First-principles data

Q: What does WC give for AlMg3Pd4 (P4/mmm) (P4/mmm ordered phase, 50% dissimilar pairs)?
A: The near-Fermi-level density of states (DOS, window half-width ≈ 0.4 eV) is 0.369 states/eV per atom.

Task: estimate the DFT (LDA) result for CH7Ga3O (P-1).
Answer: computed smallest direct gap 2.524 eV

Q: What does rev-vdW-DF2 give for SnZr2Se6 (C2/m) (remark: doubtful: the gap is so narrow that the bands may be inverted)?
A: The electron effective mass is 0.45 m_0.

Task: estimate the rVV10 result for C16H15 (P-1).
Answer: enthalpy of formation -0.13 eV per atom

Q: What does DFT-r2SCAN give for InCuHf (P-62m) (biaxial ε∥ = +1%, (0001) plane)?
A: The near-Fermi-level density of states (DOS, window half-width ≈ 0.2 eV) is 0.347 states/eV per atom, the total energy per atom referenced to zero strain is 2.188 meV/atom and the mean in-plane stress (negative in compression) is 1.639 GPa.

Task: estimate the DFT-r2SCAN result for V4O9 (Pnma) (uniaxial [010] strain of +1%).
Answer: net magnetization 0.15 μ_B/atom

Task: estimate the PET-OMat-S (machine-learned potential) result for Ga2Pd9Ta (I4/mmm) (I4/mmm ordered phase, 56% dissimilar pairs).
Answer: volume 15.3 Å^3/atom

Task: estimate the optB88-vdW result for Ga2IrSc5 (I4/mmm).
Answer: near-Fermi-level density of states (DOS, window half-width ≈ 0.2 eV) 0.986 states/eV per atom

Q: What does DFT-r2SCAN give for Nb5Ir7 (Pmm2) (+2.4% uniaxial strain along [010], other dimensions held)?
A: The nearest-neighbor distance averaged over all atoms is 2.756 Å, the d_min(Ir–first shell) is 2.734 Å and the d_max from Ir to its first coordination shell is 2.998 Å.

Q: What does DFT-PBEsol give for AuPd2Pt (P4/mmm)?
A: The Debye temperature ΘD from the average sound velocity is 248.7 K.

Task: estimate the HSE06+D3(BJ) result for V5S2 (I4/mmm).
Answer: enthalpy of formation -0.72 eV per atom

Q: What does DFT-HSE06 give for AlPd2Y (P63/mmc) (+2% (0001) biaxial strain, out-of-plane dimension fixed)?
A: The near-Fermi-level density of states (DOS, window half-width ≈ 0.2 eV) is 0.483 states/eV per atom, the total energy per atom referenced to zero strain is 11.42 meV/atom and the mean in-plane stress (negative in compression) is 4.671 GPa.

Q: What does DFT-PBEsol give for Ca2LiGe3Al4 (P-4m2)?
A: The near-Fermi-level density of states (DOS, window half-width ≈ 0.2 eV) is 0.381 states/eV per atom.

Task: estimate the SevenNet-0+D3(BJ) (machine-learned potential) result for Cd3Zn5S6Te2 (P3m1).
Answer: enthalpy of formation -0.64 eV per atom

Task: estimate the DFT-HSE06 result for AlSbSe4 (C2/m).
Answer: near-Fermi-level density of states (DOS, window half-width ≈ 0.2 eV) 0.291 states/eV per atom

Task: estimate the DFT-HSE06 result for FeMn3B3C (Pm) (biaxial ε∥ = +2.4%, (001) plane) (remark: doubtful: it relaxed to a cell whose proportions differ from the given one's by over 8%).
Answer: net magnetization 1.54 μ_B/atom

Q: What does DFT-PBEsol give for K2CuAuI6 (I4/mmm)?
A: The enthalpy of formation is -0.81 eV per atom.

Q: What does optB88-vdW give for Mn2N (Pbcn) (non-spin-polarized) (remark: doubtful: it includes the strain energy of another functional's geometry)?
A: The energy relative to the FM-initialized state is 73.20 meV per Mn atom.

Q: What does PBEsol+D3(BJ) give for Bi3SbS2Te4 (R3m) (remark: doubtful: it includes the strain energy of another functional's geometry)?
A: The enthalpy of formation is -0.29 eV per atom.

Task: estimate the SevenNet-0 (machine-learned potential) result for WCo2Pt (P4/mmm).
Answer: enthalpy of formation -0.16 eV per atom

Task: estimate the vdW-DF2 result for α-CO (P213) (at a pressure of 1.5 GPa).
Answer: volume 17.4 Å^3/atom

Task: estimate the DFT-PBEsol result for Al4Co5 (I4/mmm) (biaxial ε∥ = -4.5%, (001) plane).
Answer: near-Fermi-level density of states (DOS, window half-width ≈ 0.2 eV) 1.041 states/eV per atom, DOS spin polarization near EF -43.60 %, maximum site-projected spin moment 0.843 Bohr magnetons, E_MAE (easy axis > 0) 0.012 meV/atom, MCA energy density (+ easy axis, − easy plane) 0.170 MJ/m³ and orbital magnetic moment of the most magnetic element 0.040 Bohr magnetons

Q: What does B3PW91 give for Pb2H2Cl4 (P21/c)?
A: The computed smallest direct gap is 2.363 eV.

Task: estimate the PET-OMAD-S (machine-learned potential) result for Al5Mo (P6322).
Answer: enthalpy of formation -0.23 eV per atom

Task: estimate the DFT-r2SCAN result for Pb2HfBaO6 (F-43m).
Answer: photon energy at which the absorption coefficient reaches 10 μm⁻¹ 3.749 eV, power reflection coefficient at 589 nm 17.44 %, real refractive index (589 nm) 2.434, k (589 nm) 0.000, real refractive index (193 nm) 2.058 and k (193 nm) 1.021

Task: estimate the DFT-PBEsol result for CuNaSe (P63/mmc).
Answer: Voigt–Reuss–Hill shear modulus 22.86 GPa, E_VRH 58.35 GPa, elastic modulus C11 129.3 GPa, elastic modulus C12 60.99 GPa, elastic modulus C13 16.46 GPa and elastic modulus C33 37.51 GPa

Task: estimate the DFT-PBEsol result for Cd4S2SeTe (P3m1) (uniaxial [0001] strain of -1%).
Answer: volume 27.5 Å^3/atom

Q: What does PET-OMat-S (machine-learned potential) give for NbRu2Al6 (Fmmm)?
A: The wavenumber of the lowest-lying optical phonon at the Brillouin zone centre (negative if imaginary) is 25.15 1/cm.

Task: estimate the optB88-vdW result for Lu4Sr3O9 (R3) (remark: doubtful: it includes the strain energy of another functional's geometry).
Answer: enthalpy of formation -3.70 eV per atom

Q: What does DFT-r2SCAN give for Ni3Sn (P63/mmc) (+2% uniaxial strain along [11-20])?
A: The near-Fermi-level density of states (DOS, window half-width ≈ 0.2 eV) is 0.589 states/eV per atom, the total energy per atom referenced to zero strain is 3.074 meV/atom and the uniaxial tensile stress (negative in compression) is 3.894 GPa.

Task: estimate the DFT-PBEsol result for Al3Ni2Nb (P4/mmm).
Answer: elastic modulus C33 211.0 GPa, elastic modulus C44 124.7 GPa, polycrystalline Poisson's ratio ν (Hill average) 0.290, aggregate compressional wave velocity VP 6.710 km s⁻¹, polycrystalline shear wave velocity 3.647 km s⁻¹ and Debye temperature ΘD from the average sound velocity 512.2 K

Q: What does HISS+SOC give for Ga4Rh6NbTi (Cmmm)?
A: The near-Fermi-level density of states (DOS, window half-width ≈ 0.4 eV) is 0.275 states/eV per atom.